First-principles data

hybrid DFT (HSE06) run on OsSbS (100) surface (P2₁/c, No. 14), Sb termination above Os, from the bulk band edges finished: electron affinity = 3.29 eV
r²SCAN with HSE06 band edges run on monoclinic zirconium dioxide, O-site Cl, Wyckoff 4e, x = 0.43, y = 0.17, z = 0.66 (remark: further charges may be stable) finished: emission width at 300 K (hole capture at charge 0) = 0.56 eV
r²SCAN+rVV10 with HSE06 band edges run on Mg₂CdSeS₂ (Cmc2₁, No. 36), Se-site F (remark: further charges may be stable) finished: transition level above valence band (+1/-1) = 2.42 eV, transition level below conduction band (+1/-1) = 1.02 eV
DFT (r2SCAN) run on Fe2VSi (Fm-3m), (111) surface, ending in half a plane of V over Fe finished: work function = 3.60 eV
DFT (r2SCAN) run on Rh2O3(II)-type indium(III) oxide (100) surface, O termination above In, from the bulk band edges finished: electron affinity = 4.76 eV [expt.: In2O3 (Ia-3): electron affinity 4.5 eV]
r²SCAN+rVV10 run on CoPd₂Te₆ (cobalt palladium telluride) (C2/m, No. 12) finished: exfoliation energy = 37.5 meV/Å², exfoliation energy = 170 meV/atom, layer states at Fermi level = 0.22 per eV per atom, layer work function = 4.99 eV, layer thickness between outermost nuclei = 2.97 Å
r²SCAN with HSE06 band edges run on Li₄UO₅ (lithium uranium oxide) (I4/m, No. 87), missing O atom, Wyck. 8h, x/a = 0.09, y/b = 0.71, z/c = 0 (remark: further charges may be stable) finished: zero phonon line (hole capture at charge +1) = 2.10 eV, relaxation energy (hole capture at charge +1) = 0.85 eV, mean phonon energy (hole capture at charge +1) = 84 meV, lower bound on the Huang Rhys factor (hole capture at charge +1) = 10.1, classical barrier to nonradiative capture (hole capture at charge +1) = 0.46 eV, emission peak if radiative (hole capture at charge +1) = 1.25 eV
r²SCAN+rVV10 with HSE06 band edges run on KNaTe (potassium sodium telluride) (Pnma, No. 62), H interstitial finished: transition level above valence band (+1/-1) = 1.62 eV, transition level below conduction band (+1/-1) = 1.28 eV